DFT results

When a surface W atom (bonded to H and 10 W, and to C of the adsorbate; level with the adsorbate-free surface's top heavy atom; one of 3 alike) beside the adsorbed product of the step C5H5* → C5H4* + H* (earlier: Cp is adsorbed alone) on bare W(110) (coverage 0.88 per nm²) is calculated with r2SCAN+rVV10 (remark: the product may have lower forms), the bond length W-H is 2.21 Å, the shortest bond length W-W is 2.64 Å, the longest bond length W-W is 3.19 Å and the bond length W-C (to the adsorbate) is 2.47 Å.